hydroxylated α-Al<sub>2</sub>O<sub>3</sub>(0001) termination with 15.3 μ-OH/nm², C atom (in a molecule with no bond to the surface; bonded to 2 H, O and C) of intact adsorbed EtOH, coverage 0.73 per nm² | r2SCAN on r2SCAN+rVV10 geometries | ground-state partial charge on C from Bader analysis 0.59 e | final-state Bader charge of C, including the core-hole charge -0.55 e | number of electrons gained by the adsorbate on core-hole formation from Bader analysis, which overestimates the charge transfer 0.08
OH-terminated α-cristobalite SiO<sub>2</sub>(101) bearing 4.9 single Si–OH groups per square nanometer, C atom (in C8H23HfN4; bonded to 3 H and N; C-N 1.47 Å; one of 2 alike) of the adsorbed product of the step O-Hf(NEtMe)3* + Me2NNH2 → O-Hf(NEtMe)2(NHNMe2)* + HNEtMe (earlier: Hf(NEtMe)4 binds at O-H and loses NEtMe as HNEtMe), coverage 0.61 per nm² | r2SCAN on r2SCAN+rVV10 geometries (remark: the product may have lower forms) | ground-state partial charge on C from Bader analysis 0.31 e | final-state Bader charge of C, including the core-hole charge -0.80 e | number of electrons gained by the adsorbate on core-hole formation from Bader analysis, which overestimates the charge transfer 0.09 | initial-state C 1s CLS range over like atoms (max − min) 0.27 eV
Mo(110), with half a layer of O in threefold hollows (2×1), C atom (in C4H10AlO; bonded to 3 H and Al) of reacted AlMe2(OiPr) (split into C4H10AlO (on Mo and O) and CH3 (on Mo)), coverage 0.89 per nm² | r2SCAN on r2SCAN+rVV10 geometries (remark: other products may be lower) | ground-state partial charge on C from Bader analysis -0.77 e
clean C54 TiSi<sub>2</sub>(001) surface, C atom (bonded to 2 H, N and C; one of 4 alike) of intact adsorbed SiH2(NEt2)2, coverage 0.64 per nm² | r2SCAN on r2SCAN+rVV10 geometries (remark: the thin slab distorts; the surface is metastable, as it has a lower form; partly dissociated, with a bond stretched by over 18%) | ground-state partial charge on C from Bader analysis 0.32 e | final-state Bader charge of C, including the core-hole charge -0.76 e | number of electrons gained by the adsorbate on core-hole formation from Bader analysis, which overestimates the charge transfer 0.56 | initial-state C 1s CLS range over like atoms (max − min) 0.07 eV
bare CoSi2(111), ending in a Si-Co-Si trilayer, C atom (in C5O5W; bonded to O and W; one of 5 alike) of reacted W(CO)6 (split into C5O5W (on Co and Si) and CO (on Co)), coverage 0.91 per nm² | r2SCAN on r2SCAN+rVV10 geometries (remark: other products may be lower) | ground-state partial charge on C from Bader analysis 0.79 e | final-state Bader charge of C, including the core-hole charge 0.17 e | number of electrons gained by the adsorbate on core-hole formation from Bader analysis, which overestimates the charge transfer 0.85 | initial-state C 1s CLS range over like atoms (max − min) 0.13 eV
Ru(0001), with a full layer of H in fcc hollows, C atom (in C5H9N2, which has no bond to the surface; bonded to 3 H and N; one of 2 alike) of reacted 1,3-dimethylimidazol-2-ylidene (turned into C5H9N2 (with H from the slab, with no bond to the surface)), coverage 0.99 per nm² | r2SCAN on r2SCAN+rVV10 geometries (remark: other products may be lower; the hole is probably overscreened in this small cell; a charge-transfer final state, so the main line may lie higher) | final-state Bader charge of C, including the core-hole charge -0.77 e | number of electrons gained by the adsorbate on core-hole formation from Bader analysis, which overestimates the charge transfer 0.60
bare Ir(111), C atom (bonded to O and 2 C, and to Ir of the surface; C-O 1.39 Å, C-C 1.49 to 1.53 Å, C-surface Ir 2.15 Å) of intact adsorbed hexafluoroacetylacetone (enol), coverage 0.98 per nm² | r2SCAN on r2SCAN+rVV10 geometries | ground-state partial charge on C from Bader analysis 0.54 e | final-state Bader charge of C, including the core-hole charge -0.45 e | number of electrons gained by the adsorbate on core-hole formation from Bader analysis, which overestimates the charge transfer 0.87
hydroxylated m-HfO<sub>2</sub>(-111) slab with 2.3 singly coordinated and 2.3 bridge-bonded OH groups per nm² of surface, C atom (bonded to 3 H and N; one of 8 alike) of intact adsorbed Hf(NMe2)4, coverage 0.76 per nm² | r2SCAN on r2SCAN+rVV10 geometries (remark: at best metastable, as a reacted form is lower) | ground-state partial charge on C from Bader analysis 0.35 e | final-state Bader charge of C, including the core-hole charge -0.77 e | number of electrons gained by the adsorbate on core-hole formation from Bader analysis, which overestimates the charge transfer 0.15 | initial-state C 1s CLS range over like atoms (max − min) 0.81 eV